Calculated properties

Q: What does ωB97M-V//ωB97X-D3(BJ) give for the Sc⁺ + Cl dissociation channel of isolated ScCl⁺ (remark: not checked against measurements)?
A: The dissociation energy at 0 K is 4.52 eV.

Task: estimate the DFT-r2SCAN result for B on C's site in 4H-SiC in P63mc (in its lowest form at each charge) (remark: not checked against measurements).
Answer: relaxation volume (charge 0) 4.8 Å³, slope of the formation energy with tensile biaxial strain in the (001) plane (charge 0) -89 meV/%, slope of the formation energy with tensile strain under uniaxial stress along [100] (charge 0, minimum over orientations) -75 meV/% and slope of the formation energy with tensile strain under uniaxial stress along [100] (charge 0, maximum over orientations) 15 meV/%

Task: estimate the optB88-vdW//rev-vdW-DF2 result for CH4* on Al/Ni-terminated NiAl(110) precovered with 12.8 Al*/nm² (0.94 nm² cell) (remark: the same calculation in rev-vdW-DF2 missed its lab check on clean surfaces).
Answer: adsorption energy (negative if bound) -0.15 eV and change in adsorption energy from the clean surface (positive if weaker) 0.00 eV

Q: What does ωB97M-V/C-PCM//B3LYP-D4 give for Ge-O bond breaking by HF2⁻(aq) in GeO2 modeled as a Ge(OH)2F-OGe(OH)3 cluster (3 further explicit waters, etchant at 1 mol/L, an alternative to the lowest path found, associative path) (remark: this method missed its lab check)?
A: The Gibbs energy barrier at 25 °C (largest rise from the reactants or any minimum reached first) is 46.1 kJ/mol.

Q: What does transition-state theory on RPBE//r²SCAN+rVV10 give for the reaction O-InMe2* + O3 → O-InMe(OOOMe)* (oxidant's insertion; following O-H* + InMe3 → O-InMe2* + CH4; the grafted In is bonded to one O and one OH of the surface) on OH-terminated α-cristobalite SiO2(101), 4.9 single SiOH/nm² (1.63 nm² cell) (remark: not checked against measurements; one determinant describes ozone poorly)?
A: The log10 of the rate of crossing the barrier in s⁻¹ (from the gas at 1 Torr, per free site, 400 °C) is 2.7.

Task: estimate the HSE06 on r²SCAN geometries result for a Zn atom (bonded to 4 O; to 5 O without the defect; 2.24 Å from the defect) at an O vacancy (charge 0; the missing O was bonded to 1 Ga and 3 Zn; nearest metals Ga at 1.4 Å, Zn at 1.7 Å, Zn at 2.0 Å, Zn at 2.2 Å and In at 2.9 Å) in In-Ga-Zn oxide (amorphous, 1:1:2 metal atomic ratio) (remark: such values missed their lab check; a learned potential made the glass).
Answer: quadrupole coupling C_Q of ⁶⁷Zn -17.3 MHz

Q: What does rev-vdW-DF2 on r²SCAN+rVV10 geometries give for one Ga atom on free-standing graphene with a divacancy (remark: the same calculation in r2SCAN+rVV10 missed its lab check)?
A: The binding energy (at its deepest site, against the free atom, positive if bound) is 3.79 eV, the energy relative to the free atom (at the transition state for passing through) is -1.52 eV, the energy relative to an adatom on the pristine sheet (at its deepest site) is -2.78 eV and the energy relative to an adatom on the pristine sheet (at the transition state for passing through) is -0.50 eV.

Task: estimate the DD-PBE0 on HSE06 geometries result for the complex formed by a single vacancy and an O interstitial (Vac_{Si}–O_{i}) in Si (charge +1, spin 1/2, about C2v symmetry, nucleus: Si with 4 Si at 2.35 to 2.38 Å, 3.63 Å from the atom with the most spin, mean of 2 alike) (remark: the isotropic part lacks core polarization).
Answer: isotropic ²⁹Si hyperfine coupling a -17.1 MHz and axial ²⁹Si hyperfine coupling b (A∥ = a + 2b) -2.02 MHz

Q: What does transition-state theory on r²SCAN+rVV10 give for the reaction MoO2Cl2 → MoOCl2* + O* at a full inhibitor layer of aniline (bound by aniline → C6H6N* + ½ H2; 2.0 per nm²), less one molecule per cell, on bare Co(0001) (1.47 nm² cell, gas at 10 Pa) (remark: not checked against measurements; no saddle was found; the inhibitors move aside, over an unknown barrier; the product can fall back, so it assumes a further step that takes 1 s; the products lie above the transition state; with estimated vibrations)?
A: The log10 of the net rate per site in s⁻¹, ignoring competing reactions (250 °C) is -5.8, the log10 of the net rate per site in s⁻¹, ignoring competing reactions (400 °C) is -4.5 and the log10 of the net rate per site in s⁻¹, ignoring competing reactions (550 °C) is -3.7.

Q: What does rev-vdW-DF2//r²SCAN+rVV10 give for the (010) face of orthorhombic NiSi (Pnma, b shortest), initially bare, with iodine adsorbed at an areal density of 0.9 atoms nm⁻² (1.13 nm² cell) (remark: the starting surface has a lower form)?
A: The work function is 4.99 eV and the change in work function from the unmodified surface is 0.12 eV.

Q: What does detailed balance with unit sticking on RPBE//rev-vdW-DF2 give for AlF3 adsorbed on the Rh(111) surface (remark: the same calculation in rev-vdW-DF2 missed its lab check on binding energies)?
A: The log10 of the desorption rate constant in s⁻¹ (200 °C) is 10.7, the log10 of the desorption rate constant in s⁻¹ (300 °C) is 11.6 and the log10 of the desorption rate constant in s⁻¹ (400 °C) is 12.2.

Task: estimate the DFT-r2SCAN result for GaAs (F-43m) with Se replacing 1.56% of the As atoms (3.4×10²⁰ cm⁻³) (periodic array of neutral dopants, at the undoped r2SCAN lattice, no spin-orbit coupling) (remark: the same calculation in HSE06 missed its lab check).
Answer: computed change in the band gap on doping (between the host-like band edges) -0.029 eV

Task: estimate the HSE06-D3//r²SCAN+rVV10 result for AlMe3 adsorbed on hydroxylated monoclinic HfO2(-111), with 2.3 terminal OH, 2.3 bridging OH and 2.3 H2O per nm² (coverage 0.76 per nm², intact) (remark: not checked against measurements; counts from the monomer, though the vapour can be largely dimers; a bond of the surface opens).
Answer: adsorption energy (negative if bound) -1.68 eV

Q: What does DFT-r2SCAN give for C interstitial at the asymmetric Σ33 (-2 -13 5)/(-3 -3 2) grain boundary in bcc Mo (misorientation angle 33.6°) (site ranked 2 of 76 from the most stable by a learned potential, 0.72 solute atoms per nm²)?
A: The shortest C-Mo distance is 2.06 Å, the Bader charge of the C solute is -1.53 e and the Voronoi volume of the C solute is 9.7 Å³.

Q: What does DFT-r2SCAN give for an O atom (bonded to 1 In, 1 Ga and 1 Zn at 1.81 to 2.05 Å) in In-Ga-Zn oxide (amorphous, 2:2:1 metal atomic ratio) (defect-free, quenched sample 3) (remark: such values missed their lab check; a learned potential made the glass)?
A: The quadrupole coupling C_Q of ¹⁷O is 5.98 MHz and the field-gradient asymmetry η is 0.17.

Task: estimate the PBEsol on r²SCAN+rVV10 geometries result for the rutile modification of TiO2 ((110) film strained 50% of the way to the lattice of MoO2, space group Imma, the ideal rutile cell's axes a ≤ b) (remark: this method missed its lab check).
Answer: optical permittivity along a 6.83, optical permittivity along b 6.83 and optical permittivity along c 8.56

Task: estimate the r²SCAN ΔSCF on r²SCAN+rVV10 geometries result for a C atom (bonded to H, 2 C and Co; one of 6 alike) of intact adsorbed CoCp2 on bare (110) face of RuAl (coverage 1.00 per nm²) (remark: not checked against measurements; partly dissociated, with a bond stretched by over 18%; at best metastable, as a reacted form is lower).
Answer: core-level C 1s binding-energy shift (relative to C bonded to 4 H in gaseous CH4, after adding the adsorbate-free surface's work function) -1.72 eV, initial-state part of the C 1s shift (relative to C bonded to 4 H in gaseous CH4, after adding the adsorbate-free surface's work function) 2.12 eV and final-state (screening) part of the C 1s shift (relative to C bonded to 4 H in gaseous CH4, after adding the adsorbate-free surface's work function) -3.84 eV

Q: What does PBEsol + Landauer transport give for the Σ57 (445)[1-10] symmetric tilt grain boundary in fcc Ir (remark: the same calculation in r2SCAN missed its lab check)?
A: The specific resistance is 0.388 fΩ m², the mean electron reflection probability is 42.8 % and the Landauer conductance per area is 1.104 ×10¹⁵ S/m².

Task: estimate the CCSD(T)//ωB97X-D3(BJ) result for the gas-phase dissociative electron attachment e⁻ + AlMe(CF3) → AlMe + CF3⁻ (remark: not checked against measurements).
Answer: thermochemical threshold energy at 0 K 0.06 eV

Q: What does DFT-r2SCAN give for a Mg interstitial (Mg_{i}) in corundum (Al2O3) (charge +2)?
A: The distance from Mg to O (the 6 nearest O) is 1.94 Å, the stretching force constant between Mg and O (the 6 nearest O) is 6.6 eV/Å², the distance from Mg to Al (the 2 nearest Al) is 2.27 Å and the stretching force constant between Mg and Al (the 2 nearest Al) is 10.9 eV/Å².

Task: estimate the transition-state theory on rev-vdW-DF2//r²SCAN+rVV10 result for the reaction [C2H3O2]* + MoO2(acac)2 → acac* + [C2H3O2]MoO2(acac) (MoO2(acac)2 = bis(acetylacetonato)dioxomolybdenum) at a full inhibitor layer of acetic acid (bound by AcOH + NH2* → C2H3O2* + NH3; 4.3 per nm²) on amorphous Si3N4 with 4.3×10¹⁴ cm⁻² NH2 and 4.3×10¹⁴ cm⁻² NH (1.16 nm² cell, gas at 10 Pa) (remark: not checked against measurements; a higher saddle may lie on the way; from a constrained structure, not a true saddle; its edge-sharing tetrahedra may be unusually reactive; one patch of a glass that a learned potential made; the slab has a lower form; with estimated vibrations).
Answer: log10 of the net rate per site in s⁻¹, ignoring competing reactions (150 °C) -30.0, log10 of the net rate per site in s⁻¹, ignoring competing reactions (250 °C) -25.1 and log10 of the net rate per site in s⁻¹, ignoring competing reactions (350 °C) -21.8

Q: What does DFT-HSE06 give for N on O's site in amorphous InGaZnO4 (cooled at 270 K/ps) (at an O site originally bonded to Ga at 1.87 Å, Zn at 2.03 Å, Zn at 2.05 Å, In at 2.26 Å) (remark: a learned potential made the glass; not checked against measurements, and a related check on crystals missed; one site in one model)?
A: The reaction energy of filling the O vacancy (negative if favourable) (from ½N2, charge 0 when empty and -1 when filled, Fermi level at the conduction band minimum) is -0.43 eV and the reaction energy of filling the O vacancy (negative if favourable) (from ½N2, charge +2 when empty and -1 when filled, Fermi level at the conduction band minimum) is 0.06 eV.

Q: What does B3LYP-D4/C-PCM give for the first intermediate in the aqueous cleavage of the Si-Si bond of Si(OH)3-SiH3 (a cluster model of silicon) by water (3 further explicit waters, in pure water, associative path; at this point: adduct)?
A: The Si-Si distance (bond to the leaving group) is 2.343 Å.

Q: What does ωB97X-D3(BJ) give for gaseous GeMe3(OCH2CF3)⁺ (doublet, cation of: trimethyl(2,2,2-trifluoroethoxy)germane)?
A: The Hirshfeld charge on the Ge atom is 0.58 e, the least positive Hirshfeld charge on one methyl ligand is 0.07 e, the most positive Hirshfeld charge on one methyl ligand is 0.28 e, the Hirshfeld charge on the 2,2,2-trifluoroethoxo ligand is -0.02 e, the Hirshfeld spin population on the Ge atom is 0.14 and the lowest Hirshfeld spin population on one methyl ligand is 0.04.

Q: What does B2GP-PLYP-D3(BJ)//ωB97X-D3(BJ) give for the gas-phase dissociative electron attachment e⁻ + SiH3CH2SiH2Me → CH3SiH2CH2SiH2 + H⁻ (parent molecule: 1,3-disilabutane) (remark: not checked against measurements)?
A: The thermochemical threshold energy at 0 K is 3.29 eV.

Q: What does r²SCAN+rVV10//rev-vdW-DF2 give for the reaction NH3* → NH2* + H* on Ru(0001) precovered with 0.6 cymene per nm² (1.59 nm² cell, cymene: p-cymene) (remark: not checked against measurements)?
A: The reaction energy (each species adsorbed separately) is -0.26 eV.

Task: estimate the r²SCAN+rVV10 result for the ligand transfer O* + CCl4 → O-CCl3* + Cl*, which hands Cl to a top Sn atom (originally bonded to 5 O) on pristine rutile SnO2(110) (1.29 nm² cell) (remark: sensitive to the slab's thickness; the saddle covers only part of the step; the saddle may be that of another motion).
Answer: Cl-Sn distance at the transition state (a bond that the reaction forms) 2.40 Å, C-O distance at the transition state (a bond that the reaction forms) 2.93 Å, C-Cl distance at the transition state (a bond that the reaction breaks) 3.76 Å and lower bound on the transition state's imaginary frequency 32 cm-1

Q: What does r²SCAN+rVV10//rev-vdW-DF2 give for H transfer to the surface (Si2H6* → SiH3SiH2* + H*) on the Si-terminated (112) slab of tetragonal MoSi2 with a preadsorbed Mo layer of 19.4 atoms nm⁻² (1.24 nm² cell) (remark: the same calculation in rev-vdW-DF2 missed its lab check on clean surfaces' barriers; the surface itself rearranges; the layer rearranges into a lower form than its reference; an adsorbed state may be short-lived; it may split as it lands; only an estimate, as no saddle converged)?
A: The activation barrier from the adsorbed reactant is 0.08 eV.

Q: What does B2GP-PLYP-D3(BJ)//ωB97X-D3(BJ) give for the gas-phase dissociative ionization e⁻ + Mo(CO)(PMe3) → Mo(PMe3)⁺ + CO + 2 e⁻ (remark: not checked against measurements; spin-contaminated)?
A: The thermochemical threshold energy at 0 K is 6.76 eV.

Task: estimate the DFT-HSE06 result for Nb at the Zr position (NbZr) in monoclinic ZrO2 in P2_1/c (remark: this method missed its lab check on levels).
Answer: zero phonon line (hole capture at charge 0) 3.85 eV, relaxation energy (hole capture at charge 0) 0.92 eV, mean phonon energy (hole capture at charge 0) 79 meV, lower bound on the Huang Rhys factor (hole capture at charge 0) 11.6, classical barrier to nonradiative capture (hole capture at charge 0) 2.34 eV and emission peak if radiative (hole capture at charge 0) 2.93 eV

Q: What does optB88-vdW//rev-vdW-DF2 give for the reaction Ir(Me-amd)(CO)* → Ir(Me-amd)* + CO* on Al/Ir-terminated IrAl(110) (Me-amd: N,N'-dimethylacetamidinate) (remark: the same calculation in rev-vdW-DF2 missed its lab check)?
A: The activation barrier from the adsorbed reactant is 1.18 eV.

Task: estimate the DFT (LDA) result for wz-Al0.75Sc0.25N with a cation-site Gd concentration of 2.08% (stress-free, one quasi-random Al35Sc12GdN48 cell, single domain) (remark: not checked against measurements).
Answer: piezoelectric constant e33 2.45 C/m², piezoelectric constant e31 -0.76 C/m², piezoelectric constant e15 -0.32 C/m² and piezoelectric constant e31,f of a clamped film -2.21 C/m²